According to r²SCAN on r²SCAN+rVV10 geometries, the adsorbed product of the step O-H* + SiMe2(NMe2)2 → O-SiMe2(NMe2)* + HNMe2 on hydroxylated α-Al2O3(0001), with 15.3 bridging OH per nm² (coverage 0.73 per nm²) (remark: the product may have lower forms) has a vacuum-level shift upon adsorption (vs. the adsorbate-free surface) of 0.03 eV.
According to r²SCAN on r²SCAN+rVV10 geometries, the adsorbed product of the step OH* + CF3COOH → O2CCF3* + H2O on amorphous SiO2 with 4.1 OH groups/nm² (at a coverage of 0.69/nm²) (remark: one small patch, and a learned potential made the glass; the surface is metastable, as it has a lower form; the product may have lower forms) has a vacuum-level shift upon adsorption (vs. the adsorbate-free surface) of 0.43 eV.
According to r²SCAN on r²SCAN+rVV10 geometries, reacted H2O (split into OH (on Hf) and H (on O)) on clean m-HfO2(-111) (at a coverage of 0.76/nm²) (remark: other products may be lower) has a vacuum-level shift upon adsorption (vs. the adsorbate-free surface) of -0.09 eV.
At the r²SCAN on r²SCAN+rVV10 geometries level, intact adsorbed SiH2 on Si(100)-(2×1), with one H on each dimer atom (coverage 0.85 per nm²) (remark: at best metastable, as a reacted form is lower) shows a vacuum-level shift upon adsorption (vs. the adsorbate-free surface) of 0.24 eV.